DFT results

| compound | space group | system | method | result |
|---|---|---|---|---|
| TiP-type HfAs | No. 194 | - | r2SCAN | principal EFG component Vzz at As 2.56 10²¹ V/m²; ηQ(As) 0.00; As-75 NQR line position 9.60 MHz; arsenic-75 nuclear quadrupole coupling 19.2 MHz |
| huntite-type YAB | - | (31-42) surface | r2SCAN | γ_surf 1.43 J/m² |
| BaBe2(BO3)2 | No. 70 | - | r2SCAN | B0 95 GPa |
| Ca6ThO8 | No. 225 | temperature: 300, grain: 20, mass of: Th, mass: 91.2 | Boltzmann equation in r²SCAN, with Th's mass set to 91.2 | mean phonon thermal conductivity κph for 20 nm grains at 300 K from the Boltzmann transport equation with r2SCAN force constants and an altered mass for one atomic species 2.34 W/m-K |
| Al2BiAs | No. 122 | - | HSE06+D3 | heat of formation -0.21 eV atom⁻¹ |
| HoPt | Pnma | - | linear response in r²SCAN | electron-phonon coupling parameter λel-ph 0.28 |
| magnesium dimolybdate (MgMo2O7) | No. 13 | - | r²SCAN+U | maximum phonon frequency ω_max at the Gamma point (no NAC) 1014 cm⁻¹; strength of the most intense infrared absorption line normalised to the summed strength of all lines 27 %; band strength A of the most intense infrared absorption 2297 km/mol per formula unit; total IR intensity per unit volume 55.11 km/mol per Å³; position of the strongest IR band 737 cm⁻¹ |
| LiGdTe2 | No. 166 | (0001) surface | r2SCAN | ionization potential 4.38 eV |